{"formula": "vacuum-separated HfO2 (001) slab containing 6 cation layers and constructed from the monoclinic structure (space group P21/c)", "case": "2×1 cell, bare, doped with 2 La for Hf and 1 O vacancy per 53 Å² cell, dopants in the second cation layer", "xc": "r²SCAN on r²SCAN+rVV10 geometries", "remark": "not checked against measurements", "La solution energy with hexagonal La2O3 as reactant and monoclinic HfO2 as product [eV per La]": 0.593, "ΔE_vac(doped) − ΔE_vac(undoped) with ΔE_vac taken as dopant-side face minus far face [eV]": -1.09}